| crystal | system | theory | remark | result |
|---|---|---|---|---|
| CH₃CHNCH₃* dissociation to CH₃CNCH₃* + H* on the NiAl(110) surface exposing both Al and Ni | - | rev-vdW-DF2 | not checked against measurements | surface reaction energy ΔE, each adsorbate in its own cell -0.14 eV |
| hydrogen-covered germanium (111) surface | reaction SiH2(g) + H* → SiH3* (insertion in a surface bond) at a surface Ge atom, periodic surface cell, 1.25 nm² | r2SCAN+rVV10 | not checked against measurements; a structure isn't fully relaxed | reaction energy relative to the separated reactants -3.11 eV |
| breakdown of CNC(CH₂)NC already adsorbed on rhodium (111) into CH₂CNC* and CN* | - | RPBE//rev-vdW-DF2 | not checked against measurements | surface reaction energy ΔE, each adsorbate in its own cell 0.96 eV |
| bond scission in Mo(NH)(OH)Cl₂* to give Mo(NH)Cl₂* and OH* on a β-Mo₂N(001) slab terminated by Mo and N atoms | - | rev-vdW-DF2 | this method puts whole depositions too far uphill; the program warned about an electronic state | surface reaction energy ΔE, each adsorbate in its own cell 0.80 eV |
| reaction Al(C2H5)(EtCp)* → Al(C2H5)* + (EtCp)* on Al/Ir-terminated IrAl(110) | - | optB88-vdW//rev-vdW-DF2 | this method puts whole depositions too far uphill | surface reaction energy ΔE, each adsorbate in its own cell -0.09 eV |
| CHNH* → CNH* + H* on Ru(101̄1) | - | r2SCAN+rVV10//rev-vdW-DF2 | not checked against measurements | surface reaction energy ΔE, each adsorbate in its own cell -0.20 eV |
| bare W(110) | reaction Mo(MeCp)(CO)2(NO) → O* + C8H7MoNO2* (Mo(MeCp)(CO)2(NO) = dicarbonyl(methylcyclopentadienyl)(nitrosyl)molybdenum) at a full inhibitor layer of bis(dimethylamino)dimethylsilane (bound by SiMe2(NMe2)2 → SiC4H12N* + C2H6N*; 1.3 per nm²), 1.48 nm² cell | rev-vdW-DF2//r2SCAN+rVV10 | not checked against measurements; a spectator ligand has slipped on or left its metal; the inhibitors move aside, over an unknown barrier | ΔE_rxn (separated reactants → adsorbed products) -3.21 eV |
| bare Mo(110) | reaction [C4H9S]* + TaCl5 → Cl* + [C4H9S]TaCl4* at a full inhibitor layer of butanethiol (bound by BuSH → C4H9S* + ½ H2; 5.9 per nm²), less one molecule per cell,, 1.54 nm² cell | rev-vdW-DF2//r2SCAN+rVV10 | not checked against measurements; other bonds change too; the separated products may be too high | energy of the separated products relative to the separated reactants 1.39 eV |
| reaction Al(hfac)(CH3)* → Al(CH3)* + hfac* on Cu(111) | hfac: hexafluoroacetylacetonate | RPBE//rev-vdW-DF2 | this method puts whole depositions too far uphill | surface reaction energy ΔE, each adsorbate in its own cell 1.73 eV |
| reaction IrO(chd)* → Ir(chd)* + O* on Ir(211) | chd: 1,3-cyclohexadiene | optB88-vdW//rev-vdW-DF2 | this method puts whole depositions too far uphill | surface reaction energy ΔE, each adsorbate in its own cell -0.96 eV |
| elementary step Ti(CH₃)Cl₃* → TiCl₃* + CH₃* over the Si termination of C49-TiSi₂(021) indexed with a < c < b | - | optB88-vdW//rev-vdW-DF2 | this method puts whole depositions too far uphill; the surface itself rearranges | surface reaction energy ΔE, each adsorbate in its own cell -1.88 eV |
| the reaction CCN* → CN* + C* on Al/Sc-terminated Al3Sc(111) | - | r2SCAN+rVV10//rev-vdW-DF2 | not checked against measurements; an adsorbed atom has sunk below the surface; the surface itself rearranges | surface reaction energy ΔE, each adsorbate in its own cell -0.03 eV |
| amorphous SiO_x network with stoichiometry x = 1.5 (represented by Si₄₄O₆₆) | reaction Si-Si + H2O → Si-OH + H-Si of one molecule with one Si-Si bond, lowest identified by screening such bonds | rev-vdW-DF2 on r2SCAN+rVV10 geometries | the same calculation in r2SCAN+rVV10 missed its lab check on reaction energies; the glass is a bond-switching model | energy of the product minus that of the free molecule plus the empty glass -1.26 eV |
| the reaction CH3CCC(CH3)O* → CH3C(O)CCCH2* + H* on Ru/Si-terminated CsCl-type RuSi(110) | - | RPBE//rev-vdW-DF2 | not checked against measurements | surface reaction energy ΔE, each adsorbate in its own cell 0.58 eV |
| methylated amorphous SiO2 (a model of SiOCH), with 2.8 Si-CH3 and 1.4 OH per nm² | reaction O-H* + RuCpEt(CO)2 → O-Ru(C5H5)(CO)2* + C2H6 (RuCpEt(CO)2 = dicarbonyl(cyclopentadienyl)(ethyl)ruthenium) at a full inhibitor layer of bis(dimethylamino)dimethylsilane (bound by SiMe2(NMe2)2 + H* → SiC4H12N* + C2H7N; 0.7 per nm²), 1.45 nm² cell | ωB97M-V//r2SCAN+rVV10 | not checked against measurements; one patch of a glass that a learned potential made; the separated products may be too high; the slab may have a lower form | energy of the separated products relative to the separated reactants -0.03 eV |
| otherwise uncovered silicon (001) surface with 2×1 periodicity | reaction SiH3* → SiH2* + H* (decomposition of an adsorbed fragment; the group's H moves to a surface Si atom that is three or more bonds from its site, and its Si atom bonds to a surface Si atom that is two bonds from its site) at the two atoms of one dimer (Si-SiH3 and Si-H), periodic surface cell, 2.36 nm² | r2SCAN+rVV10 | not checked against measurements; a bare dimer is flat rather than buckled in some state | reaction energy, E(products) − E(reactants) -0.71 eV; ΔE to the best-site product found -0.90 eV |
| elementary step CH₃NH₂* + * → CH₂NH₂* + H* on Mo₃Si(110) with Si termination | - | RPBE//rev-vdW-DF2 | not checked against measurements | surface reaction energy ΔE, each adsorbate in its own cell 0.58 eV |
| Al₂SiO₅ in non-crystalline form | reaction Si-O + HF → Si-F + H-O of one molecule with one Si-O bond, typical-bond average, N = 3 | r2SCAN+rVV10 | this method missed its lab check on reaction energies; a learned potential made the glass; the search is unsure in glasses with a metal; at some sites it includes a lasting rearrangement of the glass | energy of the product minus that of the free molecule plus the empty glass -0.06 eV |
| elementary step CH₃C(CH₂)NCH* + * → CH₃C(CH)NCH* + H* on CoSi₂(111) with Si termination | - | rev-vdW-DF2 | not checked against measurements | surface reaction energy ΔE, each adsorbate in its own cell -0.21 eV |
| reaction Al(N(CH3)2)(Me-amd)* → Al(N(CH3)2)* + Me-amd* on Al-terminated θ-CuAl2(001) | Me-amd: N,N'-dimethylacetamidinate | r2SCAN+rVV10//rev-vdW-DF2 | this method puts whole depositions too far uphill | surface reaction energy ΔE, each adsorbate in its own cell 0.06 eV |
| clean TiN(100) surface | reaction HexSH → C6H13S* + H* (by S-H scission, with the H going to the surface's N; HexSH = hexanethiol), simulation cell cross-section 1.16 nm² | optB88-vdW//r2SCAN+rVV10 | not checked against measurements | ΔE_rxn (separated reactants → adsorbed products) -1.31 eV |
| breakdown of CH₃NH₂ already adsorbed on cobalt (0001) into CH₃* and NH₂* | - | r2SCAN+rVV10//rev-vdW-DF2 | not checked against measurements | surface reaction energy ΔE, each adsorbate in its own cell -0.37 eV |
| otherwise clean Si(001)-2×1, with one Sn atom just under the site | reaction H* + H* → H2(g) (recombinative desorption) at neighbouring atoms of two dimers in one row (Si-H and Si-H), 2.36 nm² cell | RPBE//r2SCAN+rVV10 | not checked against measurements | reaction energy to the separated products 1.23 eV; ΔE(ads. products), pre-desorption reaction energy 1.25 eV; desorption energy E_des (gaseous product) -0.03 eV |
| hydrogenated a-SiCN containing 39 atom % H (Si₃₆N₂₂C₂₈H₅₄ supercell) | reaction Si-C + HBr → Si-Br + H-C of one molecule with one Si-C bond, single typical site: bond length 1.89 Å, Si under attack with 3 N and 1 C neighbors, departing C with 2 H and 2 Si neighbors and angles to the bond of 107°, 110° and 115° | PBE0-D3(BJ) on r2SCAN+rVV10 geometries | the same calculation in r2SCAN+rVV10 missed its lab check on reaction energies; the glass is a bond-switching model; the molecule splits at another bond first | energy of the product minus that of the free molecule plus the empty glass 0.55 eV |
| hydroxylated m-HfO₂(1̄11) with 2.3 terminal and 2.3 bridging OH groups per nm² | reaction O-H* + WF6 → O-WF5* + HF (first ligand exchange), periodic surface cell, 1.31 nm² | rev-vdW-DF2//r2SCAN+rVV10 | not checked against measurements | reaction energy ΔE, separated reactants → separated products, at the most favorable site found -1.80 eV |
| elementary step SiH₂F₂* + * → SiHF₂* + H* on NbSi₂(101̄2) with Si termination | - | RPBE//rev-vdW-DF2 | not checked against measurements | surface reaction energy ΔE, each adsorbate in its own cell -0.28 eV |
| H atom transfer from adsorbed SiH₂ to the Si-terminated (112) surface of tetragonal MoSi₂, leaving SiH* | - | optB88-vdW//rev-vdW-DF2 | not checked against measurements; the surface itself rearranges | surface reaction energy ΔE, each adsorbate in its own cell -0.13 eV |
| Al(CH₃)₂F* dissociation to Al(CH₃)₂* + F* on the RhAl(110) surface exposing both Al and Rh | - | optB88-vdW//rev-vdW-DF2 | this method puts whole depositions too far uphill | surface reaction energy ΔE, each adsorbate in its own cell 0.85 eV |
| non-crystalline Si₃N₄ with 4.3 surface NH₂ and 4.3 surface NH per square nanometer | reaction N-H* + Ru(dmpd)2 → N-Ru(dmpd)* + Hdmpd (Ru(dmpd)2 = bis(2,4-dimethylpentadienyl)ruthenium) at a full inhibitor layer of acetic acid (bound by AcOH + NH2* → C2H3O2* + NH3; 4.3 per nm²), less one molecule per cell,, simulation cell cross-section 1.16 nm² | HSE06-D3(BJ)//r2SCAN+rVV10 | not checked against measurements; its edge-sharing tetrahedra may be unusually reactive; one patch of a glass that a learned potential made; the slab has a lower form | energy of the separated products relative to the separated reactants 1.12 eV |
| the reaction TaCp(CO)* → Ta(CO)* + (Cp)* on Si-terminated TaSi2(10-12) | - | optB88-vdW//rev-vdW-DF2 | this method puts whole depositions too far uphill; the surface itself rearranges | surface reaction energy ΔE, each adsorbate in its own cell 1.54 eV |